Within PBEsol+SOC, a (10-10) slab of Sc<sub>2</sub>Fe<sub>3</sub>Al (#194) (d<sub>slab</sub> = 4.3 Å) is found to have a density of states within about 0.2 eV of the Fermi level of 0.990 states/eV per atom, a largest spin moment on one atom of 2.310 μB and a largest orbital moment on one atom, in size of 0.071 μB.

Within HSE06 hybrid DFT, a (11-20) slab of ZrTi<sub>2</sub>VN<sub>4</sub> (#166) (d<sub>slab</sub> = 6.0 Å) is found to have a density of states within about 0.2 eV of the Fermi level of 0.374 states/eV per atom.

A (100) slab of CeAgAs<sub>2</sub> (#129) (d<sub>slab</sub> = 4.0 Å) was studied in PBEsol+SOC, where its density of states within about 0.2 eV of the Fermi level equals 1.780 states/eV per atom, its largest spin moment on one atom equals 0.558 μB and its largest orbital moment on one atom, in size equals 0.669 μB.

Within DFT-LDA, a slab model of the (100) surface of TiVAl<sub>2</sub> (~8 Å thick ({110} of the parent tetragonal lattice)) is found to have a density of states within about 0.2 eV of the Fermi level of 0.771 states/eV per atom.

RuRh<sub>2</sub>Pt<sub>6</sub> (#12) was studied in DFT (PBEsol), where its density of states within about 0.2 eV of the Fermi level equals 1.570 states/eV per atom.

Within DFT-LDA, a (110) film of Hf2NbGa (about 7 Å thick, with In for the outermost Ga) is found to have a density of states within about 0.2 eV of the Fermi level of 0.994 states/eV per atom.

The (100) surface of MgLaSn (P4/nmm) (13.8 Å film) was studied in HSE06 hybrid DFT, where its density of states within about 0.2 eV of the Fermi level equals 0.601 states/eV per atom.

Within vdW-DF3-opt2, Cs<sub>2</sub>TcF<sub>6</sub> (#164) (remark: doubtful: the average over energy may be far from the value at the Fermi level itself, and can even change the other way) is found to have a density of states within about 0.2 eV of the Fermi level of 1.819 states/eV per atom.

Within r²SCAN+SOC, RhCu<sub>2</sub>Al<sub>3</sub> (#123) is found to have a density of states within about 0.2 eV of the Fermi level of 0.337 states/eV per atom.

A (11-20) slab of La<sub>2</sub>PtSe (#194) (d<sub>slab</sub> = 10.3 Å) was studied in rev-vdW-DF2, where its density of states within about 0.2 eV of the Fermi level equals 0.714 states/eV per atom.

Within optB88-vdW, a (110) slab of BaAg<sub>2</sub>Sb<sub>2</sub> (#129) (d<sub>slab</sub> = 7.2 Å) is found to have a density of states within about 0.2 eV of the Fermi level of 0.565 states/eV per atom.

A (100) slab of HfRuPtSi<sub>2</sub> (#119) (d<sub>slab</sub> = 7.9 Å) was studied in DFT-LDA, where its density of states within about 0.2 eV of the Fermi level equals 0.632 states/eV per atom.

Within rVV10, a 2D sheet of Mo4 Re1 S8 Se2 (No. 8) (number of layers: 1) (remark: doubtful: the average over energy may be far from the value at the Fermi level itself, and can even change the other way) is found to have a density of states within about 0.2 eV of the Fermi level of 0.601 states/eV per atom.

Within N12, a slab model of the (101) surface of Fe<sub>2</sub>Co<sub>2</sub>Pd (thickness t ≈ 11 Å (ordered-cell indices), Mn substitution at the outermost Co sites) is found to have a density of states within about 0.2 eV of the Fermi level of 0.805 states/eV per atom, a spin polarisation near the Fermi level of -53.46 % and a largest spin moment on one atom of 3.715 μB.

Within DFT (PBEsol), a (100) slab of Pt<sub>2</sub>GeSi (#26) (d<sub>slab</sub> = 9.1 Å) is found to have a density of states within about 0.2 eV of the Fermi level of 0.377 states/eV per atom.

Within HSE06 hybrid DFT, the (110) surface of MnFe2CoNi2 (P4mm) (5.2 Å film) is found to have a density of states within about 0.2 eV of the Fermi level of 0.253 states/eV per atom and a largest spin moment on one atom of 4.177 μB.